Task: estimate the hybrid DFT (HSE06) result for CsCaBi in P4/nmm.
Answer: computed band gap 1.55 eV

Q: What does r2SCAN+rVV10 give for NdTcB2O8 in P-1?
A: The bulk modulus is 40 GPa.

Q: What does hybrid DFT (HSE06) give for TiS2I2 in C2/m?
A: The computed least direct gap is 1.70 eV.

Q: What does the RPA on formation and cohesion (on PBEsol's orbitals) give for YRh2Si2 in I4/mmm?
A: The formation energy by the RPA is -1.11 eV per atom and the cohesive energy by the RPA is 5.82 eV per atom.